Calculated properties

We ran r²SCAN+rVV10 on a Cl atom (in Cl3Ge; bonded to Ge; one of 3 alike) of reacted GeCl4 (split into Cl3Ge (on O) and Cl (on Hf)) on amorphous HfO2 with 6.7 OH per nm² (coverage 0.84 per nm²) (remark: one small patch, and a learned potential made the glass; other products may be lower) and found that its bond length Cl-Ge is 2.11 Å and its height above the adsorbate-free surface's top heavy atom is 3.2 Å.